F⁻ binding to [ZnF(H₂O)₅]⁺ in water (giving [ZnF₂(H₂O)₄] + H₂O) by ωB97M-V/SMD//B3LYP-D4 with 12 explicit outer waters plus a DLPNO-CCSD(T) correction found without them (remark: the same calculation in ωB97M-V/SMD missed its lab check; the method's mean absolute error on like measurements is 2.3 log units) → log10 of the binding constant at 25 °C 1.3
single Ni adatom at a type-A step edge (square microfacet) of Co(0001) by transition-state theory on r2SCAN+rVV10 with RPBE's prefactor (remark: this method missed its lab check on barriers; the prefactor is assumed, and may be tenfold off) → rate per path of descending the step by exchange (25 °C) 3.6e+09 s⁻¹, rate per path of descending the step by exchange (100 °C) 1.4e+10 s⁻¹, rate per path of descending the step by exchange (250 °C) 6.1e+10 s⁻¹
acetylacetone (enol) adsorbed on 4H-SiC(0001), with one OH on each top Si atom, undissociated, 1.02 molecules/nm² by r2SCAN+rVV10 (remark: an idealized termination) → deformation energy of the surface 0.09 eV, deformation energy of the adsorbate 0.00 eV, interaction energy of the deformed adsorbate and surface -0.71 eV, nonlocal dispersion term of the adsorption energy -0.37 eV
interstitial H near the interface of HfO2/SiO2 on Si0.75Ge0.25(001) strained to Si, 0.4 Å into the Si0.75Ge0.25 from interface 4, the lower (001) face of Si0.75Ge0.25 against SiO2, bonded to 2 Si at charge +1, bonded to 1 Si at charge -1, Fermi level at the VBM of Si0.75Ge0.25, against H2 molecules by HSE (remark: one site in one model; its depth differs with its charge; not checked against measurements) → formation energy (charge -1) 0.53 eV
hydrogen-covered silicon (110) surface, reaction Si3H8(g) + H* → Si2H5* + SiH4(g) (exchange with a surface group; the molecule's Si atom gives one of its own H atoms to the leaving group, and takes the surface's) at a surface Si atom, 1.25 nm² supercell by RPBE//r2SCAN+rVV10 (remark: not checked against measurements) → adsorption energy before reaction (negative if bound) 0.21 eV, reaction energy (from the separated reactants to the separated products) 0.22 eV, reaction energy (from the separated reactants to the adsorbed products, before desorption) 0.30 eV, desorption energy of the gaseous product -0.08 eV
an isolated pair of neutral Co and Cs atoms, lowest electronic state found, relative to the separate atoms by scalar-relativistic PBE0 (remark: not checked against measurements) → interaction energy (0.7 Å apart) 687.2 eV, interaction energy (0.8 Å apart) 415.7 eV, interaction energy (0.9 Å apart) 250.3 eV, interaction energy (1 Å apart) 152.1 eV, interaction energy (1.1 Å apart) 94.19 eV, interaction energy (1.2 Å apart) 59.23 eV
wurtzite gallium(III) nitride, Cu replacing Ga, charge 0, spin 1, about Cs symmetry, nucleus: Ga with 4 N at 1.94 to 1.96 Å, 3.23 Å from the atom with the most spin by r2SCAN on HSE06 geometries (remark: the isotropic part lacks core polarization; in a test radical the isotropic part was over 25% off the all-electron value) → isotropic ⁶⁹Ga hyperfine coupling a -21.8 MHz, axial ⁶⁹Ga hyperfine coupling b (A∥ = a + 2b) 1.24 MHz
amorphous In-Ga-Zn oxide (In:Ga:Zn = 2:1:1), O atom (bonded to 2 In and 2 Ga; to 2 In and 1 Ga without the defect; 2.78 Å from the defect) at an O vacancy holding one H (charge -1; as H on metal; the missing O was bonded to 2 In and 2 Zn; nearest metals Zn at 1.5 Å, Zn at 2.1 Å, In at 2.5 Å, In at 2.5 Å and In at 2.9 Å) by r²SCAN (remark: such values missed their lab check; a learned potential made the glass; it may ionize in a larger cell; metals trap two of the electrons, and in HSE06 such forms are almost never as stable as charge +1; includes a lasting rearrangement of the glass) → quadrupole coupling C_Q of ¹⁷O -2.87 MHz, field-gradient asymmetry η 0.40
TiN(100) (clean surface), reaction [C4H10O3P]* + Ru(dmbd)(CO)3 → [C4H10O3P]Ru(dmbd)(CO)2* + CO (Ru(dmbd)(CO)3 = tricarbonyl(2,3-dimethylbutadiene)ruthenium) at a full inhibitor layer of butylphosphonic acid (bound by BuPO3H2 → PC4H10O3* + ½ H2; 5.6 per nm²), surface cell area 1.78 nm² by r2SCAN+rVV10 (remark: not checked against measurements; from a constrained structure, not a true saddle) → transition-state energy (relative to the separated reactants) 6.90 eV, activation barrier (from the adsorbed state) 7.34 eV
isolated neutral Ti–La diatomic system, lowest-energy state found, classical scattering from the repulsive branch, as a function of c.m. collision energy by scalar-relativistic CCSD(T) (remark: not checked against measurements; less sure, as one determinant describes the pair poorly) → momentum-transfer cross section (at 100 eV) 4.56 Å², momentum-transfer cross section (at 300 eV) 2.82 Å², momentum-transfer cross section (at 1000 eV) 1.47 Å², momentum-transfer cross section (at 3000 eV) 0.765 Å²
the gas-phase dissociative electron attachment e⁻ + AsF4 → AsF3 + F⁻ by r2SCAN-D4//ωB97X-D3(BJ) (remark: not checked against measurements) → thermochemical threshold energy at 0 K -1.57 eV
amorphous InGaZnO4 (cooled at 270 K/ps), hydroxyl's O at interstitial H (charge +1) by LAK with a full core hole on r2SCAN geometries (remark: such values missed their lab check; a learned potential made the glass; some sites include a lasting rearrangement of the glass) → onset of the O K-edge absorption (where the cross-section reaches 0.25 Mb, with 1 eV broadening, calibrated to ZnO's measured peak, mean over 16 sites) 533.57 eV, onset of the O K-edge absorption (where the cross-section reaches 0.25 Mb, with 1 eV broadening, calibrated to ZnO's measured peak, lowest of 16 sites) 532.79 eV, onset of the O K-edge absorption (where the cross-section reaches 0.25 Mb, with 1 eV broadening, calibrated to ZnO's measured peak, highest of 16 sites) 534.23 eV, scatter (1σ) of the onset of the O K-edge absorption (over 16 sites) 0.41 eV, onset of the O K-edge absorption (where the cross-section reaches 0.25 Mb, with 1 eV broadening, calibrated to ZnO's measured peak, mean over the 3 sites where it's bonded to 2 In and 1 Zn) 533.33 eV, onset of the O K-edge absorption (where the cross-section reaches 0.25 Mb, with 1 eV broadening, calibrated to ZnO's measured peak, mean over the 3 sites where it's bonded to 1 In and 1 Ga) 533.57 eV